DFT-PBE gives Ta5FeBi3 [#193] an average volume per atom of 19.9 Å3/atom.

PET-MAD-S 1.6 (machine-learned potential) gives IrRh [#47] (uniaxial [001] strain of -1%) an average volume per atom of 13.9 Å3/atom.

PET-OMat-S (machine-learned potential) gives LiBiS2 [#38] an average volume per atom of 22.8 Å3/atom.

DFT (LDA) predicts that Mo2SSe3 [#156] (under biaxial strain of +2% in the (0001) plane) has an average volume per atom of 19.4 Å3/atom.